Calculated properties

Au5Ag (Amm2, No. 38), O_i⁰, 36-atom simulation cell
functional: r2SCAN meta-GGA
density of electronic states g(E) within roughly 0.4 eV on either side of the Fermi level: 0.282 states/eV per atom

Zr2Ta2WC5 (C2/m, No. 12)
functional: HSE06 hybrid DFT
density of electronic states g(E) within roughly 0.4 eV on either side of the Fermi level: 0.223 states/eV per atom

(100)-oriented In5P3As2 surface (C2, No. 5), 14.1 Å thick film
functional: EV93
conduction band minimum below the vacuum level: 2.96 eV

Ge9C (Cm, No. 8)
functional: HSE03
density of electronic states g(E) within roughly 0.2 eV on either side of the Fermi level: 0.026 states/eV per atom

(100)-oriented AgCuS surface (Pnma, No. 62), 15.9 Å thick film
functional: BLYP+D3
valence band maximum below the vacuum level: 3.04 eV

Ta4CoSi (I422, No. 97), Ta_Si⁰, pure-element reservoirs, 24-atom supercell
functional: r2SCAN meta-GGA
defect formation energy: 4.17 eV

(100)-oriented Au3Ag surface (I4/mmm, No. 139), 8.1 Å thick film
functional: GGA-PBEsol
E_vac − EF: 4.96 eV

BiInTeS2 (Pm, No. 6)
functional: HSE06+D3(BJ)
ΔHf: -0.48 eV per atom